Simulation summary

According to DFT (LDA), lonsdaleite silicon (+2% (11-20) biaxial strain, out-of-plane dimension fixed) has a lowest optical phonon at the zone centre (negative if imaginary) of 103.8 cm⁻¹.

According to DFT-PBEsol, Sr2Cu (Fm-3m) (remark: doubtful: the average over energy may be far from the value at the Fermi level itself, and can even change the other way) has a density of states within about 0.2 eV of the Fermi level of 1.063 states/eV per atom.

At the GFN1-xTB (tight binding) level, Ge4C (R3m) (+3% (0001) biaxial strain, out-of-plane dimension fixed) shows a density of states within about 0.2 eV of the Fermi level of 0.143 states/eV per atom, an energy relative to the unstrained cell of 19.95 meV/atom and a mean in-plane stress, positive in tension of 5.489 GPa.

At the MACE-MPA-0 (machine-learned potential) level, Pd3S (Cmcm) (remark: without LO-TO splitting) shows a highest zone-center phonon of 311 cm-1.

According to DFT-r2SCAN, TaNbNi (Ima2) has a density of states within about 0.2 eV of the Fermi level of 0.994 states/eV per atom, a Drude plasma energy (mean over directions) of 3.796 eV and a resistivity times mean free path, ρλ (mean over directions) of 10.64 10⁻¹⁶ Ω m².

According to GFN1-xTB (tight binding), Al2Ga2P2AsSb (Pmm2) has a longitudinal speed of sound in a polycrystal of 5.165 km/s, a transverse speed of sound in a polycrystal of 2.760 km/s and an elastic Debye temperature of 322.1 K.

According to DFT-PBEsol, Sc3Rh2 (P-3m1) has a resistivity times mean free path, ρλ (in the basal plane) of 17.86 10⁻¹⁶ Ω m², a resistivity times mean free path, ρλ (along c) of 9.646 10⁻¹⁶ Ω m², a Poisson's ratio (Hill average) of 0.363, a longitudinal speed of sound in a polycrystal of 5.103 km/s, a transverse speed of sound in a polycrystal of 2.368 km/s and an elastic Debye temperature of 297.5 K.

At the DFT-PBEsol level, Au3Zn (P-6m2) shows a bulk modulus of 156 GPa.